Simulation summary

Calculations on Y₄CuTe₂Se (space group #10) with r2SCAN+rVV10 yield a real relative permittivity (n² − k²) at 633 nm of 1.6 and an ε2 at 633 nm of 6.0.
Calculations on YbPtGe (space group #62) with r²SCAN yield an unscreened plasma energy of the conduction electrons of 3.06 eV, a minimum principal-axis bare plasma energy ħω_p,min of 2.49 eV, an energy of the lowest-lying plasmon of 15.34 eV, a solar absorptance of an opaque sample of 44 %, a luminous transmittance of a 10 nm thick film of 35 % and a spectral width of the hyperbolic regime of 0.00 eV.
Calculations on MnSnS₄ (space group #10) with HSE yield a calculated Eg^dir of 1.10 eV and a calculated energy gap including spin-orbit interaction of 0.83 eV.
With HSE, we obtain for SrMnSnBr₆ (space group #163) a calculated Eg^dir of 3.53 eV and a calculated energy gap including spin-orbit interaction of 3.32 eV.